Calculated properties

## MoI4 on CO-precovered Mo(110) (10.7 CO/nm²), lateral cell area: 1.12 nm²
optB88-vdW//rev-vdW-DF2 results
remark: the same calculation in rev-vdW-DF2 missed its lab check on clean surfaces; an adsorbed state may be short-lived; it may split as it lands; a ligand has nearly left the adsorbed molecule
binding energy to the surface (negative if bound): -1.19 eV